Calculated properties

When Zn7Al [R-3m, no. 166] is calculated with r2SCAN meta-GGA, the energy of formation is 0.04 eV/atom.